ScTi<sub>3</sub>O<sub>6</sub> [#65] / r²SCAN+U / density: 4.10 g/cm³ / energy above competing phases: 21 meV/atom
CrNbRuSe<sub>6</sub> [#20] / r²SCAN+rVV10 / density: 6.14 g/cm³ / energy above competing phases: 92 meV/atom / cohesive energy: 4.38 eV/atom / states at Fermi level: 0.27 per eV per atom
Cu<sub>3</sub>Cr<sub>2</sub>F<sub>17</sub> [#13] / r²SCAN+U+rVV10 / density: 4.15 g/cm³ / energy above competing phases: 5 meV/atom
NiVTe2 [Pmna] / r²SCAN+rVV10 / density: 6.92 g/cm³ / energy above competing phases: 13 meV/atom / cohesive energy: 4.12 eV/atom / states at Fermi level: 0.21 per eV per atom
ZnSnSiO5 [P-1] / r²SCAN+rVV10 / density: 4.94 g/cm³ / energy above competing phases: 72 meV/atom / cohesive energy: 5.26 eV/atom
AlSbSiO<sub>6</sub> [#19] / r²SCAN+rVV10 / density: 4.98 g/cm³ / energy above competing phases: 135 meV/atom / cohesive energy: 5.64 eV/atom
GeVO<sub>3</sub> [#148] / r²SCAN+U / density: 5.62 g/cm³ / energy above competing phases: 81 meV/atom
SrAl<sub>2</sub>SiO<sub>3</sub>N<sub>2</sub> [#19] / r2SCAN / density: 3.63 g/cm³ / energy above competing phases: 3 meV/atom / cohesive energy: 6.08 eV/atom; vs observed: density = 3.701 g/cm³ (orthorhombic, calculated from lattice parameters)
Sn<sub>2</sub>SbO<sub>6</sub> [#9] / r²SCAN+rVV10 / density: 6.83 g/cm³ / energy above competing phases: 27 meV/atom / cohesive energy: 4.78 eV/atom
NiSO<sub>3</sub>·5H<sub>2</sub>O [#1] / r²SCAN+rVV10 / density: 2.41 g/cm³ / energy above competing phases: 49 meV/atom / cohesive energy: 3.82 eV/atom
MgPtSn2 [Cmce] / r2SCAN / density: 8.58 g/cm³ / energy above competing phases: 102 meV/atom / cohesive energy: 3.92 eV/atom / states at Fermi level: 0.29 per eV per atom
HfZr8Os3B12 [Pmm2] / r2SCAN / density: 9.22 g/cm³ / energy above competing phases: 31 meV/atom / cohesive energy: 7.21 eV/atom / states at Fermi level: 0.13 per eV per atom
CoCuGa<sub>2</sub> [#225] / r2SCAN / density: 8.80 g/cm³ / energy above competing phases: 134 meV/atom / cohesive energy: 3.60 eV/atom / states at Fermi level: 0.45 per eV per atom
Ca<sub>2</sub>WAl [#2] / r2SCAN / density: 4.00 g/cm³ / energy above competing phases: 99 meV/atom / cohesive energy: 3.99 eV/atom / states at Fermi level: 0.68 per eV per atom
CaVN<sub>2</sub> [#166] / r2SCAN / density: 4.55 g/cm³ / energy above competing phases: 201 meV/atom / cohesive energy: 5.28 eV/atom / states at Fermi level: 0.19 per eV per atom
ScIn<sub>3</sub>S<sub>6</sub> [#12] / r²SCAN+rVV10 / density: 4.37 g/cm³ / energy above competing phases: 42 meV/atom / cohesive energy: 4.15 eV/atom
Be2SnF8 [Pbam] / r2SCAN / density: 3.53 g/cm³ / energy above competing phases: 2 meV/atom / cohesive energy: 4.73 eV/atom
Cs<sub>8</sub>Cu<sub>6</sub>ReF<sub>18</sub> [#225] / r²SCAN+U / density: 1.87 g/cm³ / energy above competing phases: 210 meV/atom
Ag<sub>2</sub>CuSeO<sub>4</sub> [#2] / r²SCAN+rVV10 / density: 6.50 g/cm³ / energy above competing phases: 39 meV/atom / cohesive energy: 3.68 eV/atom
CdAl<sub>3</sub>Sb<sub>5</sub> [#88] / r²SCAN+rVV10 / density: 4.72 g/cm³ / energy above competing phases: 30 meV/atom / cohesive energy: 3.10 eV/atom
BiIrCo$_{2}$ [Pmmn, #59] / r²SCAN+rVV10 / density: 12.37 g/cm³ / energy above competing phases: 152 meV/atom / cohesive energy: 4.90 eV/atom / states at Fermi level: 0.73 per eV per atom
TiBi2 [I4/mcm] / r²SCAN+rVV10 / density: 10.73 g/cm³ / cohesive energy: 3.54 eV/atom / states at Fermi level: 0.296 per eV per atom
Cu<sub>3</sub>GaO<sub>6</sub> [#206] / r2SCAN / density: 6.03 g/cm³ / energy above competing phases: 107 meV/atom / cohesive energy: 4.04 eV/atom
LaYCrO6 [P2/c] / r2SCAN / density: 5.24 g/cm³ / energy above competing phases: 9 meV/atom / cohesive energy: 6.19 eV/atom